First-principles data

| crystal | symmetry | functional | remark | result |
|---|---|---|---|---|
| orthorhombic Ge2Te2S | Cmc2_1, No. 36 | r2SCAN+rVV10 | elastically unstable | second-order elastic constant C44 -3.3 GPa; second-order elastic constant C55 6.9 GPa; second-order elastic constant C66 16.5 GPa |
| tetragonal RhIr3Ga4 | P4/mmm, No. 123 | r²SCAN | - | second-order elastic constant C11 335 GPa; second-order elastic constant C12 183 GPa; second-order elastic constant C13 193 GPa; second-order elastic constant C33 317 GPa; second-order elastic constant C44 75.3 GPa; second-order elastic constant C66 38.8 GPa |